Computed values

When a surface Si atom (bonded to 4 Ni and Si, and to Br of the adsorbate; 0.1 Å above the adsorbate-free surface's top heavy atom; one of 2 alike) beside reacted Br2 (split into 2 × Br (on Si)) on bare, unpassivated NiSi(010) (space group No. 62, Pnma setting, b shortest) (adsorption density 0.89 nm⁻²) is calculated with r2SCAN+rVV10 (remark: the thin slab distorts; the surface is metastable, as it has a lower form; other products may be lower), the shortest Si–Ni bond is 2.26 Å, the max. Si-Ni bond distance is 2.43 Å, the bonded Si–Si distance is 2.48 Å and the Si(surface)-Br(adsorbate) bond distance is 2.26 Å.